Formula & Space group & Theory & Result \\
\hline
C$_{16}$H$_{12}$Cl$_2$OS & P2$_1$, monoclinic & r2SCAN+rVV10 & volume 10.6 A^3/atom \\
NiPtZnAl & P4mm, tetragonal & DFT (r2SCAN) & wavelength at the reflectance minimum 440 nm; dip reflectance 39 % \\
Ni$_2$RhZn$_4$ & I4/mmm, tetragonal & DFT (r2SCAN) & n(Ni 3d) per atom summed over filled states 9.1; Ni 3d-band center vs. E$_F$ (occupied states) -1.72 eV; n(Rh 4d) per atom summed over filled states 8.8; Rh 4d-band center vs. E$_F$ (occupied states) -2.79 eV; n(Zn 3d) per atom summed over filled states 10; Zn 3d-band center vs. E$_F$ (occupied states) -7.33 eV \\
BaCu$_2$P$_2$S$_6$ & P$\bar{1}$, triclinic & r2SCAN shifted to the HSE06 gap & E$_{onset}$ (direct absorption, α = 1/μm) 3.29 eV; calculated optical absorption onset relative to E$_g$ 0.33 eV; E$_{onset}$ (direct absorption, α = 10/μm) 3.72 eV; α$_{dir}$(589 nm) 0.00 per μm; limiting efficiency of a 0.5-micrometre-thick solar cell based on the direct absorption spectrum 2.3 % \\